DFT results

Crystal	Symmetry	Theory	Result
TaAgCs2S4	Fddd	r2SCAN+rVV10 shifted to the HSE06 gap	onset of direct absorption at 1 per μm 3.65 eV; calculated onset above band gap 0.16 eV; onset of direct absorption at 10 per μm 3.89 eV; direct absorption at 589 nm 0.00 per μm; efficiency of an ideal solar cell 0.5 μm thick by direct absorption 0.7 %
SnGaV6	Amm2	r2SCAN	electrons per atom (filled shells, V 3d) 4.0; band centre from the Fermi level (filled shells, V 3d) -1.79 eV; electrons per atom (filled shells, Ga 4s) 1.2; band centre from the Fermi level (filled shells, Ga 4s) -7.12 eV; electrons per atom (filled shells, Ga 4p) 2.8; band centre from the Fermi level (filled shells, Ga 4p) -2.92 eV
Al2Hg3Se6	R3	r2SCAN+rVV10	calculated least direct gap 0.98 eV; calculated band gap with spin-orbit coupling 0.88 eV
EuGeB2O6	R-3	r2SCAN	field gradient Vzz (Eu) -14.3 ×10²¹ V/m²; field gradient's asymmetry (Eu) 0.00; quadrupole coupling size (Eu) 311 MHz; highest NQR line (Eu) 93.4 MHz; field gradient Vzz (Ge) 0.73 ×10²¹ V/m²; field gradient's asymmetry (Ge) 0.00